DFT results

[PBEsol+DMFT] Mn2Hf3Si4 (space group C2/m, No. 12): maximum PM-phase persistent d-shell moment = 0.354 μB, largest equal-time local magnetic moment of any d shell = 1.903 μB, quasiparticle mass enhancement = 1.275
[PBEsol+DMFT] Co4Pt3Mn2 (space group C2/m), -2.4% biaxial strain in the (001) plane: maximum PM-phase persistent d-shell moment = 3.163 μB, largest equal-time local magnetic moment of any d shell = 3.431 μB
[PBEsol+DMFT] Zr3TiC2Sn2 (space group P3m1, No. 156): maximum PM-phase persistent d-shell moment = 0.085 μB, largest equal-time local magnetic moment of any d shell = 1.560 μB, quasiparticle mass enhancement = 1.036
[PBEsol+DMFT] Ti5Sn (space group Cmmm): maximum PM-phase persistent d-shell moment = 0.467 μB, largest equal-time local magnetic moment of any d shell = 1.716 μB, quasiparticle mass enhancement = 1.299
[PBEsol+DMFT] NaCrTe2 (space group P-3m1): maximum PM-phase persistent d-shell moment = 3.338 μB, largest equal-time local magnetic moment of any d shell = 3.540 μB
[PBEsol+DMFT] V3Ru2Fe (space group P4/mmm, No. 123), under 12 GPa: maximum PM-phase persistent d-shell moment = 0.832 μB, largest equal-time local magnetic moment of any d shell = 1.857 μB, quasiparticle mass enhancement = 1.577
[PBEsol+DMFT] FeBi2PbO6 (space group R3), R3 order with 100% unlike pairs: maximum PM-phase persistent d-shell moment = 4.599 μB, largest equal-time local magnetic moment of any d shell = 4.644 μB
[PBEsol+DMFT] Co2Al3 (space group I4/mmm, No. 139): maximum PM-phase persistent d-shell moment = 0.298 μB, largest equal-time local magnetic moment of any d shell = 1.333 μB, quasiparticle mass enhancement = 1.607
[PBEsol+DMFT] FePt (space group Pmma, No. 51): maximum PM-phase persistent d-shell moment = 2.425 μB, largest equal-time local magnetic moment of any d shell = 2.730 μB
[PBEsol+DMFT] Ca3CrN3 (space group Cmcm, No. 63), in the Ca3TiN3 lattice: maximum PM-phase persistent d-shell moment = 0.972 μB, largest equal-time local magnetic moment of any d shell = 1.854 μB, quasiparticle mass enhancement = 3.506
[PBEsol+DMFT] TiNb3S4Se4 (space group P3m1, No. 156), under 1.5 GPa: maximum PM-phase persistent d-shell moment = 0.265 μB, largest equal-time local magnetic moment of any d shell = 1.702 μB, quasiparticle mass enhancement = 1.179
[PBEsol+DMFT] Ni5GaP (space group P4/mmm, No. 123), (100) biaxial strain, ε = -2%: maximum PM-phase persistent d-shell moment = 0.035 μB, largest equal-time local magnetic moment of any d shell = 0.990 μB, quasiparticle mass enhancement = 1.314